First-principles data

We ran DFT (r2SCAN) on the neutral Al vacancy (site 5 of 6) in trigonal ordered AlP0.5As0.5 in P3m1 (48-atom supercell) (remark: doubtful: the moment doesn't fit the electron count, so bands are partly filled on this k-mesh) and found that its total magnetization of the cell is 1.378 μ_B and its highest spin magnetic moment among all atomic sites is 0.201 μ_B.